## Ti-Ag compound Ti2Ag3 (space group P4/nmm), (100) surface plane, 6.7 Å thick film
HSE results
calculated band gap: 0.0 eV

## calcium sulfide (Ca6S5) (space group C2/m), (010) surface plane, 6.0 Å thick film
HISS results
calculated band gap: 1.4 eV

## BrSbSe (space group P3m1)
r²SCAN results
calculated band gap: 1.2 eV
experimental value: BrSbSe (SbSI type, Pnma): band gap 1.84 eV

## zirconium antimonide (ZrSb) (space group Cmcm), (010) surface plane, 10.4 Å thick film
mTASK results
calculated band gap: 0.0 eV

## tin mercury selenide (Sn5HgSe6) (space group C2/m)
HSE results
calculated band gap: 0.0 eV

## TiMnSe4 (space group C2/m), sheet, 1 layer
vdW-DF results
calculated band gap: 0.0 eV

## ordered In0.5Ga0.5S (space group Cm)
r²SCAN+rVV10 results
calculated band gap: 2.0 eV

## Hf-Pd-Al compound HfPd4Al3 (space group R-3m), (11-20) surface plane, 8.8 Å thick film
HSE results
calculated band gap: 0.0 eV